DFT results

Task: estimate the BLYP result for Mg2B3 (C2/m) (remark: doubtful: the cell's symmetry or starting geometry may have kept it from a lower structure).
Answer: enthalpy of formation 0.37 eV atom⁻¹

Task: estimate the PET-OMat-S (machine-learned potential) result for AuPd5 (C2/m).
Answer: enthalpy of formation -0.03 eV atom⁻¹

Q: What does r²SCAN+rVV10 give for Ni9FeZr2 (P4/mmm)?
A: The electronic DOS in a window of about ±0.4 eV centered on the Fermi energy is 0.352 states/eV per atom, the near-EF spin polarization is -47.89 % and the max. atomic spin moment ms is 3.350 μ_B.

Q: What does DFT (r2SCAN) give for CuIrMoW (Pmm2) (at 20 GPa)?
A: The a-axis lattice constant is 2.675 Å, the b lattice parameter is 4.294 Å, the unit cell dimension c is 4.705 Å, the crystallographic density Dx is 16.45 g cm⁻³, the mean nearest-neighbor separation is 2.638 Å and the minimum first-shell distance around Ir is 2.626 Å.

Task: estimate the GAM result for SrTe3 (P-421m).
Answer: electron effective mass m* 0.37 m₀

Q: What does DFT (r2SCAN) give for TaSn2MnO8 (Imm2)?
A: The crystallographic density Dx is 7.155 g cm⁻³, the mean nearest-neighbor separation is 1.980 Å, the a-axis lattice constant is 6.624 Å, the b lattice parameter is 6.755 Å and the unit cell dimension c is 12.48 Å.

Q: What does DFT (r2SCAN) give for MnSrSO6 (P312)?
A: The hole effective mass (harmonic mean over directions) is 2.262 m₀, the Hill shear modulus is 65.63 GPa, the modulus of elasticity (Hill average) is 168.9 GPa, the elastic tensor component C11 is 293.0 GPa, the elastic tensor component C12 is 117.4 GPa and the elastic tensor component C13 is 64.30 GPa.

Task: estimate the SevenNet-0 (machine-learned potential) result for Al2CuNiRh (P3m1) (at 3 GPa).
Answer: mean atomic volume 13.8 A^3/atom